Computed values

We ran HSE06 on r2SCAN+rVV10 geometries on a freestanding Hf0.5Zr0.5O2 membrane with (001) faces and 6 cation layers, derived from the polar oIII polymorph (Pca2_1) (polar axis c, Hf and Zr in alternate planes, 1×2 cell, with 1 × (O²⁻ added on the positive face and O²⁻ taken off on the negative face) per 53 Å² cell) (remark: this method missed its lab check; it may have no barrier to the lower form; only metastable; the k-mesh can miss a band edge) and found that its ionisation energy I from bulk E_v at the surface with positive bound charge is 8.28 eV and its bulk-referenced ionization potential of the negatively polarized surface is 8.89 eV.